Calculated properties

At the transition-state theory on r2SCAN+rVV10 level, Ru adatom at a close-packed Cu(100) step (remark: this method missed its lab check on barriers; the adatom is metastable, as it's lower once it enters or rearranges the surface; the prefactor is assumed, and may be tenfold off) shows a push-out rate per path for descending the step at 25 °C of 47000 s⁻¹, a push-out rate per path for descending the step at 100 °C of 1.8e+06 s⁻¹, a push-out rate per path for descending the step at 250 °C of 1.2e+08 s⁻¹ and a push-out rate per path for descending the step at 400 °C of 1.2e+09 s⁻¹. According to transition-state theory on PBEsol with r2SCAN+rVV10's prefactor, one adsorbed Ir atom at a close-packed step edge of Ir(100) (remark: the same calculation in r2SCAN+rVV10 missed its lab check on barriers; the prefactor is assumed, and may be tenfold off) has a push-out rate per path for descending the step at 25 °C of 3.2e-10 s⁻¹, a push-out rate per path for descending the step at 100 °C of 7.5e-06 s⁻¹, a push-out rate per path for descending the step at 250 °C of 0.73 s⁻¹ and a push-out rate per path for descending the step at 400 °C of 420 s⁻¹. According to transition-state theory on r2SCAN+rVV10 with PBEsol's prefactor, a lone rhodium adatom at an A step on Rh(111) whose edge has indium in every second site (remark: this method missed its lab check on barriers; the program warned about an electronic state; the slab's magnetism may be an artefact; the added element's arrangement is assumed; the prefactor is assumed, and may be tenfold off) has a push-out rate per path for descending the step at 25 °C of 6.9e+09 s⁻¹, a push-out rate per path for descending the step at 100 °C of 2.2e+10 s⁻¹ and a push-out rate per path for descending the step at 250 °C of 8.2e+10 s⁻¹.